Computed values

monoclinic zirconium dioxide (P2₁/c, monoclinic), S on the O site (SO), 3-coordinate O site, mean O–Zr bond length 2.09 Å, spin-only moments 0 μB (charge +6) and 1 μB (charge +5), charge +6 in a higher-lying local minimum | HISS (remark: it has rearranged away from the named sites; one charge is never the lowest (negative U); an unsure charge correction; one vibration describes it poorly; the host also self-traps holes; such barriers missed their lab check, and real ones can be far lower) | classical hole capture barrier at charge +5 from the configuration coordinate diagram 0.37 eV | hole capture barrier from Marcus theory (initial charge state +5) 0.00 eV
TaC (Fm-3m), randomly placed N atoms on C sites, 12.0 per 100 lattice sites, or 24% of the C sites | PBEsol | closest N···N contact 3.05 angstrom | closest N···C contact 3.07 angstrom | closest N···Ta contact 2.17 angstrom | closest C···C contact 3.10 angstrom | closest C···Ta contact 2.12 angstrom | closest Ta···Ta contact 2.98 angstrom
amorphous SiO₂ surface with an OH density of 4.1 nm⁻², reaction O-H* + AlMe2(OiPr) → O-AlMe2* + iPrOH (AlMe2(OiPr) = isopropoxodimethylaluminium) at a full inhibitor layer of (dimethylamino)trimethylsilane (bound by SiMe3(NMe2) + H* → SiC3H9* + C2H7N; 2.8 per nm²), less one molecule per cell,, cell footprint 1.45 nm² | r2SCAN+rVV10 (remark: not checked against measurements; from a constrained structure, not a true saddle; one patch of a glass that a learned potential made; the slab has a lower form; the true top may be higher) | transition-state energy referenced to the reactants at infinite separation -0.79 eV | activation barrier from the adsorbed state 0.32 eV
low-density amorphous structure of InGaZnO₄ at 5.53 grams per cubic centimetre, Zn atom (bonded to 4 O at 1.91 to 1.97 Å), sample 1, generated by quenching, no defect introduced | r2SCAN with semicore states (remark: such values missed their lab check; a learned potential made the glass) | nuclear quadrupole coupling constant C_Q of ⁶⁷Zn 45.1 MHz
Co (0001), bare, reaction [C2H5O]* + HfCl4 → Cl* + [C2H5O]HfCl3 at a full inhibitor layer of ethanol (bound by EtOH → C2H5O* + ½ H2; 5.4 per nm²), 1.47 nm² periodic slab, gas held at 10 Pa | transition-state theory on r2SCAN+rVV10 (remark: not checked against measurements; a lower path may exist; from a constrained structure, not a true saddle; the top may be a constrained point on the way into the layer; with estimated vibrations) | log₁₀ of the net reaction rate per surface site (s⁻¹) at 150 °C, side reactions ignored -6.3 | log₁₀ of the net reaction rate per surface site (s⁻¹) at 250 °C, side reactions ignored -5.0 | log₁₀ of the net reaction rate per surface site (s⁻¹) at 350 °C, side reactions ignored -4.1
amorphous mixed oxide of indium, gallium and zinc in the atomic proportions 1:3:2, O atom (bonded to 2 In, 1 Ga and 1 Zn at 1.87 to 2.36 Å), sample 5, generated by quenching, no defect introduced | HSE06 on r2SCAN geometries (remark: such values missed their lab check; a learned potential made the glass) | ¹⁷O quadrupole coupling C_Q (eQV_zz/h) -2.98 MHz
gas-phase dissociation ZnEt(OEt) → Zn(OEt) + C2H5 | CCSD(T)//ωB97X-D3(BJ) (remark: not checked against measurements) | BDE at 0 K 3.08 eV
O substituting for one Si atom in the top layer of Si/Ti-terminated TiSi(210), axes b < c < a | rev-vdW-DF2 (remark: this method missed its lab check on pure metals) | substitution energy of O for Si (O referenced to gas-phase H₂O minus H₂, Si to solid Si) -0.36 eV | solute segregation energy (zero at the corresponding site 5.0 Å deep, negative where this site is more stable) -0.79 eV
clean Si(001)-2×1, band of the symmetric stretch of H bonded to Ge and Si (one mode per cell) at the reacting site after the step Ge2H6(g) → Ge2H5* + H* (at neighbouring atoms of two dimers in one row (bare Si and bare Si)), 2.4 nm² cell | PBEsol (remark: not checked against measurements; the product may have lower forms) | out-of-plane IR intensity per cell 0.1 km/mol
reaction Si(OH)₃-OSiH₃ + HF + H₃PO₄ (aq, Si-O cleavage, SiO₂ cluster model), 3 extra explicit H2O, [preassociated etchant] = 1 M, associative mechanism | B3LYP-D4/C-PCM (remark: this method missed its lab check) | free energy difference at 25 °C between the two points that fix the ωB97M-V barrier (upper minus lower) 51.5 kJ mol⁻¹
gas-phase ligand exchange GeCl4 + Al(N(CH3)2)3 → GeCl3N(CH3)2 + Al(N(CH3)2)2Cl | ωB97M-V//ωB97X-D3(BJ) (remark: not checked against measurements) | ΔH‡ (298 K, singlet path, vs. separated reactants) -7.3 kJ mol⁻¹
a-GeSe₂, reaction Se-Se + HF → Se-F + H-Se of one molecule with one Se-Se bond, at one 2.36 Å bond picked as typical, with the attacked Se bonded to 1 Se and 1 Ge, and the leaving Se to 1 Ge and 1 Se at an angle of 98° to the bond | r2SCAN on r2SCAN+rVV10 geometries (remark: not checked against measurements; a learned potential made the glass) | encounter complex energy relative to the infinitely separated molecule and glass -0.26 eV
C3≡Si• dangling bond near the SiO₂/4H-SiC(11̄00) interface, 0.2 Å into the 4H-SiC from interface 1, total charge 0, reaction: Si• + H2 → Si-H + H | LC-ωPBE (remark: one path at one site in one model; the same calculation in HSE06 missed its lab check) | energy of the reaction-path starting point relative to the neutral dangling bond and H₂ at infinite separation 0.05 eV | reaction energy ΔE_r with non-interacting reactants and non-interacting products 0.57 eV
In (indium) (I4/mmm, tetragonal), cleavage along the (001) plane, body-centred tetragonal structure, cut between atomic planes 2.52 Å apart | r²SCAN (remark: in r2SCAN the structure is unstable, or nearly so, even before it's strained) | normal traction T_n at rigid opening δ = 1.05 Å 3.38 GPa | normal traction T_n at rigid opening δ = 1.4 Å 2.81 GPa | normal traction T_n at rigid opening δ = 1.9 Å 1.88 GPa | normal traction T_n at rigid opening δ = 2.6 Å 0.92 GPa | normal traction T_n at rigid opening δ = 3.6 Å 0.29 GPa
Ru (0001), bare, reaction Ru(EtCp)(NC4H4) → C11H12NRu* + H* (by C-H scission; Ru(EtCp)(NC4H4) = (ethylcyclopentadienyl)(pyrrolyl)ruthenium) at a full inhibitor layer of butanethiol (bound by BuSH → C4H9S* + ½ H2; 5.7 per nm²), less one molecule per cell,, cell footprint 1.57 nm² | r2SCAN+rVV10 (remark: not checked against measurements; an unconfirmed saddle) | transition-state energy referenced to the reactants at infinite separation 0.61 eV | activation barrier from the adsorbed state 1.25 eV | shift of the transition-state energy by the inhibitor, inhibited less uninhibited surface, each at its best site 4.06 eV
2H-tungsten diselenide, Sn on the Se site (SnSe) | r2SCAN+rVV10 with HSE06 band edges (remark: a charge may not be stable) | (+1/0) level relative to the valence band maximum 0.11 eV | (+1/0) level's depth below the conduction band minimum 1.39 eV
an isolated pair of neutral Ne and Sn atoms, lowest electronic state found, relative to the separate atoms | scalar-relativistic CCSD(T) (remark: not checked against measurements) | energy relative to the separated atoms at R = 0.2 Å 9132.6 eV | energy relative to the separated atoms at R = 0.25 Å 5617.9 eV | energy relative to the separated atoms at R = 0.3 Å 3700.5 eV | energy relative to the separated atoms at R = 0.35 Å 2581.8 eV | energy relative to the separated atoms at R = 0.4 Å 1857.9 eV | energy relative to the separated atoms at R = 0.45 Å 1348.1 eV
Al (aluminum) (Fm3̄m, cubic), (111) cleavage through a layer of substitutional P on Al sites, 3.63 P atoms/nm² (1 per 4 primitive in-plane cells), charge-neutral supercell, cleavage plane between atomic layers 2.30 Å apart, P in the crystal prior to cleavage | r²SCAN | P Bader charge -1.76 e | minimum P-Al distance 2.789 angstrom | out-of-plane expansion at the sheet -0.10 angstrom
reaction Ni(acac)2* → Ni(CH3C(O)CC(CH3)O)(acac)* + H* on Al/Ni-terminated NiAl(110) precovered with 2.4 CH3 per nm², 1.64 nm² cell, acac: acetylacetonate | rev-vdW-DF2 (remark: this method missed its lab check on clean surfaces' barriers) | activation energy from the adsorbed reactant 1.85 eV | ΔΔE_TS (covered − clean, each vs. gas phase) 0.04 eV
bare (1̄11)-oriented monoclinic HfO₂ surface, one impact of a neutral 35 eV Ar atom, incident along the normal, aimed at a point 0.1 Å from the highest Hf atom, on a line that passes 1.69 Å from O at the top and 0.10 Å from Hf 0.9 Å below the top, slab at 0 K, depths below the host's highest atom, negative above it | r2SCAN molecular dynamics (remark: one trajectory, not a mean) | E_kin,slab(t = 1 fs) 0.00 eV | E_kin,slab(t = 6 fs) 0.00 eV | E_kin,slab(t = 11 fs) 0.00 eV | E_kin,slab(t = 16 fs) 0.02 eV | E_kin,slab(t = 21.2 fs) 0.34 eV | E_kin,slab(t = 26.2 fs) 4.21 eV
reaction cyclo[CH(SiCl3)CHCHCHCH]* → cyclo[CH(SiCl2)CHCHCHCH]* + Cl* on Si-terminated C49-TiSi2(021) (axes a < c < b) | rev-vdW-DF2 (remark: this method missed its lab check; DFT didn't follow the whole path) | activation energy from the adsorbed reactant 0.67 eV | apparent activation energy relative to the gas-phase reactant -0.54 eV
Pca21-phase ZrO₂ with yttrium on 6.25% of its cation sites, 1.56% of its O sites vacant to compensate and a further 1.56% vacant without compensation, stress-free, Zr₃₀Y₂O₆₂ SQS supercell, one configuration | HSE06 (remark: not checked against measurements) | average low-frequency dielectric constant at constant strain 25.5 | tr(ε_∞)/3 4.77 | long-axis (a) static dielectric constant, strain-clamped 21.0 | static dielectric constant along b at fixed strain 26.5 | static dielectric tensor component ε_33 at fixed strain, with 3 along the polar axis c 29.1
decomposition of surface-bound MoOCl₄ to surface-bound MoCl₄ and O on Mo(110) with 5.3 coadsorbed Cl atoms per nm², 1.12 nm² of surface per periodic cell | harmonic transition-state theory on optB88-vdW//rev-vdW-DF2 (remark: the same calculation in rev-vdW-DF2 missed its lab check on clean surfaces' barriers; the layer rearranges into a higher form than its reference, and a lower one may exist; it may split as it lands; the saddle has no imaginary mode on a rigid slab; the barrier may be too low, as DFT didn't follow the whole path) | log10 of the forward rate coefficient in s⁻¹ at 200 °C 7.8 | log10 of the forward rate coefficient in s⁻¹ at 300 °C 8.6 | log10 of the forward rate coefficient in s⁻¹ at 400 °C 9.2 | 300 °C reverse rate constant per site at unit coverages, log10(k/s⁻¹) 1.2
gaseous AsH2(OtBu)⁻, doublet, anion of: (tert-butoxy)arsine | ωB97X-D3(BJ) (remark: the ion is at best metastable) | Hirshfeld atomic charge of As -0.23 e | partial charge (Hirshfeld) per terminal H on the central As -0.06 e | total Hirshfeld charge of the OC(CH₃)₃ fragment -0.65 e | Hirshfeld spin population on the As atom 0.69 | Hirshfeld spin population ρ_spin of each single-atom H substituent on the central As 0.02 | Hirshfeld spin on the OC(CH3)3 fragment 0.26